Compound	Space group	Functional	CBM effective mass [m_0]
Cd₃Mg₃SSe₅	P3m1	WC	0.14